When the gas-phase insertion Pt(CH3)3Cp + SiH2 → Pt(SiH2CH3)(CH3)2Cp is calculated with transition-state theory with Eckart tunneling on PW6B95-D3(BJ)//ωB97X-D3(BJ) (remark: the same calculation in ωB97M-V missed its lab check on rates; may be far slower at low pressure), the base-10 logarithm of the limiting high-pressure rate constant k_∞ in cm³ molecule⁻¹ s⁻¹ at 100 °C is -14.0, the base-10 logarithm of the limiting high-pressure rate constant k_∞ in cm³ molecule⁻¹ s⁻¹ at 200 °C is -14.2, the base-10 logarithm of the limiting high-pressure rate constant k_∞ in cm³ molecule⁻¹ s⁻¹ at 300 °C is -14.3 and the base-10 logarithm of the limiting high-pressure rate constant k_∞ in cm³ molecule⁻¹ s⁻¹ at 400 °C is -14.3.
We ran rev-vdW-DF2 on the decomposition of surface-bound CH2CH to surface-bound CH2C and hydrogen adatom on Rh(111) (remark: not checked against measurements) and found that its ΔE of reaction with adsorbates at infinite separation is -0.48 eV.
We ran RPBE on rev-vdW-DF2 geometries on one indium atom on an unsupported 1H-phase TaS2 monolayer with one sulfur vacancy on the upper side (remark: not checked against measurements) and found that its ΔE‡ for downward passage through the sheet, relative to the landing site on the upper face is 4.41 eV and its energy barrier for penetration through the sheet from below, measured from the landing site is 4.59 eV.
When the gas-phase dissociation HfCl(OMe)3 → Hf(OMe)3 + Cl is calculated with r2SCAN-D4//ωB97X-D3(BJ) (remark: not checked against measurements), the bond dissociation energy at 0 K is 5.38 eV.
We ran RPBE on Ge on the Si site (GeSi) in fluorite-type cobalt disilicide [#225] (remark: not checked against measurements) and found that its triply degenerate eigenvalue of the elastic dipole tensor (> 0 for dilatation of the crystal) is 3.4 eV.
We ran r2SCAN meta-GGA on a Zn atom (bonded to 3 O and 1 H; to 4 O without the defect; 1.69 Å from the defect) at an O vacancy holding one H (charge -1; as H on metal; the missing O was bonded to 1 In, 1 Ga and 2 Zn; nearest metals Zn at 1.9 Å, Zn at 1.9 Å, In at 2.5 Å, Ga at 2.9 Å and In at 3.4 Å) in amorphous In-Ga-Zn oxide (In:Ga:Zn = 1:1:2) (remark: such values missed their lab check; a learned potential made the glass; it may ionize in a larger cell; metals trap two of the electrons, and in HSE06 such forms are almost never as stable as charge +1; includes a lasting rearrangement of the glass) and found that its ⁶⁷Zn quadrupolar coupling constant C_Q is -13.1 MHz and its asymmetry parameter η of the electric field gradient tensor is 0.77.
We ran DD-PBE0 on HSE06 geometries on O on the N site (ON) in c-boron nitride (charge 0, spin 1/2, about Td symmetry, nucleus: B with 4 N at 1.56 to 1.57 Å, 2.56 Å from the atom with the most spin, mean of 12 alike) (remark: this charge is never the stable one; may not be the lowest state of this charge; not fully relaxed; the cell is far too small for this state) and found that its a_iso(¹¹B) is 0.35 MHz, its A_dip(¹¹B) (A∥ = A_iso + 2A_dip) is 0.59 MHz, its boron-11 quadrupole coupling constant (QCC) is 0.17 MHz and its net unpaired spin inside the atomic Voronoi polyhedron is 0.010 electrons.
When a Si atom (bonded to F and 3 C) of intact adsorbed SiMe3F on (2×2)-O/Ru(0001) (0.25 ML, hcp hollow) (adsorbate coverage of 0.99 per nm²) is calculated with r2SCAN ΔSCF on r2SCAN+rVV10 geometries (remark: not checked against measurements), the initial-state part of the Si 2p3/2 shift (relative to Si bonded to F and 3 C in gaseous SiMe3F, after adding the adsorbate-free surface's work function) is 1.27 eV.
When polar orthorhombic HfO2 whose cation sites are 6.25% Al and 3.12% Ti, with 1.56% of the O sites vacant to compensate (fully relaxed, one Hf29Al2TiO63 SQS, lowest unconstrained polarization switching pathway found for 32 f.u.) is calculated with r2SCAN meta-GGA (remark: not checked against measurements; the saddle is unconfirmed), the ferroelectric switching barrier is 30.4 meV per formula unit.
When LiPtGa2 [Fm-3m] is calculated with DFT (PBEsol) (remark: not checked against measurements), the squared Drude plasma energy is 51.2 eV².
We ran optB88-vdW//rev-vdW-DF2 on the reaction Mo(N(CH3)2)4* → Mo(CH3NCH2)(N(CH3)2)3* + H* on Mo(321) (remark: the same calculation in rev-vdW-DF2 missed its lab check; the barrier may be far too high, as the path may not begin at the reactant's lowest pose) and found that its activation energy (E_a) relative to the adsorbed reactant state is 0.52 eV and its E_TS relative to the gas-phase reactant is -3.74 eV.
When Ge diffusion along the Σ5(310)[001] STGB in fcc Cu is calculated with r2SCAN meta-GGA (remark: this method missed its lab check), the Ge_Cu–V_Cu pair migration barrier along [001] is 0.69 eV, the Ge_Cu–V_Cu pair migration barrier along [1-30] is 0.87 eV, the Ge interstitial(cy) migration barrier along [001] is 0.51 eV and the Ge interstitial(cy) migration barrier along [1-30] is 0.91 eV.
We ran r2SCAN meta-GGA on Al on the Ce site (AlCe) in ceria (CeO2) and found that its aluminum Bader net charge at a total defect charge of +3 is 2.58 e, its aluminum Bader net charge at a total defect charge of +2 is 2.58 e, its aluminum Bader net charge at a total defect charge of +1 is 2.58 e and its aluminum Bader net charge at a total defect charge of -1 is 2.56 e.
When Co on Ti's site in tetragonal BaTiO3 [P4mm] is calculated with HSE06 hybrid DFT (remark: the perfect host is probably unstable at 0 K; this method missed its lab check), the highest stable charge state is 3 e.
We ran transition-state theory on HSE06-D3(BJ)//r2SCAN+rVV10 on the reaction C2H5O* → C2H4 + O* + H* at a full inhibitor layer of ethanol (bound by EtOH + OH* → C2H5O* + H2O; 4.1 per nm²) on amorphous TiO2 surface with an OH density of 4.1 nm⁻² (supercell area of 1.46 nm²) (remark: r2SCAN+rVV10 missed its lab check on layers' densities and losses; one patch of a glass that a learned potential made; the loss may only thin the layer) and found that its base-10 logarithm of the per-site net rate in s⁻¹ at 150 °C, assuming no competing reactions is -5.2, its base-10 logarithm of the per-site net rate in s⁻¹ at 250 °C, assuming no competing reactions is -1.9, its base-10 logarithm of the per-site net rate in s⁻¹ at 350 °C, assuming no competing reactions is 0.4 and its base-10 logarithm of the per-site net rate in s⁻¹ at 450 °C, assuming no competing reactions is 2.0.
When O-site N in amorphous In-Ga mixed oxide ([In]:[Ga] = 1:1) (O site, d(O–Ga) = 1.84, 1.86 Å and d(O–In) = 2.08 Å in the pristine structure, E_F = E_CBM, chemical potentials from ½N2 and ½O2) is calculated with HSE06 hybrid DFT (remark: a learned potential made the glass; not checked against measurements, and a related check on crystals missed; one site in one model), the energy required to form the defect in charge state +1 is 5.02 eV and the energy required to form the defect in charge state -1 is 4.16 eV.